Simulation summary

With r2SCAN, we obtain for a Zn atom (bonded to 4 O; 2.10 Å from the defect) at an O vacancy holding one H (charge +1; as H on metal; the missing O was bonded to 1 In, 1 Ga and 1 Zn; nearest metals Ga at 1.8 Å, Zn at 2.1 Å, In at 2.4 Å, Zn at 3.0 Å and Ga at 3.5 Å) in am-InGaZnO4 (remark: not checked against measurements; a learned potential made the glass; includes a lasting rearrangement of the glass; without the cell's charged background, about 0.2 eV higher per unit of positive charge; with the core hole its sign may differ) an initial-state Zn 1s binding-energy shift (relative to its element's mean in the defect-free film) of 0.10 eV and an initial-state Zn 1s binding-energy shift (relative to the same atom without the defect) of 0.30 eV.